{"compound": "clean Co(0001)", "system": "reaction TiCl3* → TiCl2* + Cl* (further dissociation; following TiCl4 → TiCl3* + Cl*; the grafted Ti is bonded to seven Co of the surface), 0.84 nm² surface cell", "method": "r2SCAN+rVV10", "Bader charge of the reacting Co atom at the transition state [e]": 0.11, "Bader charge of the reacting Ti atom at the transition state [e]": 1.53, "Bader charge of the reacting Cl atom at the transition state [e]": -0.61}